Computed values

Formula & Symmetry & System & Functional & Remark & Result \\
\hline
TaNb$_{6}$C$_{2}$N$_{5}$ & P$\bar{6}$m2 & Pb substituting for Nb (site 1 of 3), doped with 16.7% lead & r²SCAN & - & near-Fermi-level density of states (DOS, window half-width ≈ 0.4 eV) 0.377 states/eV per atom \\
Ti$_{5}$VC$_{3}$ & Cmmm & - & r2SCAN+D3(BJ)-ATM & - & near-Fermi-level density of states (DOS, window half-width ≈ 0.4 eV) 0.587 states/eV per atom \\
Hf2TaRu & P4/mmm & Sc substituting for Hf, 1 in 16 & mBEEF & - & near-Fermi-level density of states (DOS, window half-width ≈ 0.4 eV) 0.835 states/eV per atom \\
Pt$_{5}$SiBi & P4/mmm & neutral Bi on the Pt site (11-fold site), simulation box of 28 atoms & HSE & - & near-Fermi-level density of states (DOS, window half-width ≈ 0.4 eV) 0.343 states/eV per atom \\
Sr2Rh4ZnSn3 & P-4m2 & - & r²SCAN & - & near-Fermi-level density of states (DOS, window half-width ≈ 0.4 eV) 0.449 states/eV per atom \\
LaYAsSb & R3m & - & r²SCAN & - & near-Fermi-level density of states (DOS, window half-width ≈ 0.4 eV) 0.116 states/eV per atom \\
Y2Ge2Bi & P4/mbm & - & GGA-PBEsol & - & near-Fermi-level density of states (DOS, window half-width ≈ 0.4 eV) 0.580 states/eV per atom \\
Pd2AuSe3 & P-3m1 & - & TM & - & near-Fermi-level density of states (DOS, window half-width ≈ 0.4 eV) 0.348 states/eV per atom \\
Zr$_{5}$N$_{2}$ & P$\bar{1}$ & Hf substituting for Zr (site 2 of 3), 1 out of 20 & OFR2 & - & near-Fermi-level density of states (DOS, window half-width ≈ 0.4 eV) 0.679 states/eV per atom \\
SrMg$_{2}$Pd & Cmcm & - & r2SCAN+D3(BJ)-ATM+SOC & - & near-Fermi-level density of states (DOS, window half-width ≈ 0.4 eV) 0.528 states/eV per atom \\
Co$_{6}$Cu & C2/m & Ru substituting for Co (next to 10 Co and 2 Cu), 1 out of 30 & GGA-PBEsol & - & near-Fermi-level density of states (DOS, window half-width ≈ 0.4 eV) 1.098 states/eV per atom; spin polarisation near the Fermi level -54.19 %; total magnetic moment per cell 47.24 Bohr magnetons; maximum site-projected spin moment 1.711 Bohr magnetons \\
Fe$_{2}$SnBiO$_{6}$ & R3 & neutral vacancy on the Fe sublattice (3-fold site), simulation box of 40 atoms & r²SCAN & not the ground state & near-Fermi-level density of states (DOS, window half-width ≈ 0.4 eV) 0.273 states/eV per atom; spin polarisation near the Fermi level -99.98 %; total magnetic moment per cell 34 Bohr magnetons; maximum site-projected spin moment 3.948 Bohr magnetons \\
uranium arsenide & Fm$\bar{3}$m & Zr substituting for U, 1 out of 16 & GGA-PBEsol & - & near-Fermi-level density of states (DOS, window half-width ≈ 0.4 eV) 2.677 states/eV per atom; spin polarisation near the Fermi level 70.16 %; total magnetic moment per cell 33.07 Bohr magnetons; maximum site-projected spin moment 1.880 Bohr magnetons \\
Ti8ZnSb2 & P-1 & - & HSE & - & near-Fermi-level density of states (DOS, window half-width ≈ 0.4 eV) 0.716 states/eV per atom \\
TiNi$_{2}$Si$_{2}$ & I4/mmm & - & SCAN+rVV10 & - & near-Fermi-level density of states (DOS, window half-width ≈ 0.4 eV) 0.651 states/eV per atom \\
RuPtAl$_{4}$ & R$\bar{3}$m & - & HSE & - & near-Fermi-level density of states (DOS, window half-width ≈ 0.4 eV) 0.379 states/eV per atom \\